r2SCAN run on trigonal Zr₃NiCu₂Al₃ (space group P31m, #157), Fe incorporated on the Cu sublattice (Fe_{Cu}), 1/6 substitution finished: ΔE_sub = 0.68 eV
HSE12 run on tetragonal Nb₃Au₂ (space group I4/mmm, #139), Si incorporated on the Nb sublattice (Si_{Nb}) (next to 5 Au and 9 Nb), with 16.7% silicon finished: mean density of states in a window of roughly ±0.4 eV centred on EF = 0.481 states/eV per atom
HSE06 run on Ba7Bi3O2 (space group I4/mmm), W substituting for Bi (9-fold site), 1 in 6 finished: mean density of states in a window of roughly ±0.4 eV centred on EF = 0.199 states/eV per atom
r2SCAN run on tetragonal LaPtAuSi₂(100) (space group P4/nmm, #129), t_film = 8.6 Å finished: specific surface energy = 1.36 J m⁻²
PET-MAD-S 1.6 (machine-learned potential) run on BaAgSn (space group P4/nmm), neutral Ag-on-Sn antisite, 24-atom cell, from the pure elements finished: ΔEf = 0.77 eV
SOGGA run on trigonal V₄In₂CN (space group P-3m1, #164), P incorporated on the C sublattice (P_{C}), 1/4 substitution (remark: doubtful: it includes the strain energy of another functional's geometry) finished: ΔE_sub = 1.30 eV
r²SCAN+rVV10 run on monoclinic Al₄Si₄Te₃Se (space group Pm, #6) (remark: doubtful) finished: CBM effective mass = 0.70 mₑ
r²SCAN+rVV10 run on cubic TiMnPtAl (space group F-43m, #216), Ir incorporated on the Pt sublattice (Ir_{Pt}), 1/8 substitution (remark: doubtful: the moment doesn't fit the electron count, so bands are partly filled on this k-mesh) finished: total spin moment ms of the cell = 20.11 μB, maximum local spin moment = 3.949 μB
HSE06 run on tetragonal ZnTe(100) (space group P4₂/mnm, #136), t_film = 11.1 Å finished: E_vac − E_VBM = 5.84 eV [experiment: ZnTe (phase not stated): ionisation energy = 5.76 eV (photothreshold)]
r2SCAN run on VRuO3 (space group P-1), (010) surface, 4.2 Å film finished: mean nearest-neighbour distance = 1.804 angstrom, film thickness measured between the outermost atomic centers = 3.593 angstrom, closest atom–atom distance = 1.721 angstrom
BEEF-vdW run on hexagonal Nb₂NiAl₃ (space group P6₃/mmc, #194), neutral missing Al atom (V_{Al}), supercell size: 36 atoms finished: mean density of states in a window of roughly ±0.4 eV centred on EF = 0.632 states/eV per atom
r2SCAN run on tetragonal Ru₃CoNiAl₅(110) (space group P4mm, #99), t_film = 8.3 Å (remark: doubtful: it includes the strain energy of another functional's geometry) finished: specific surface energy = 2.32 J m⁻²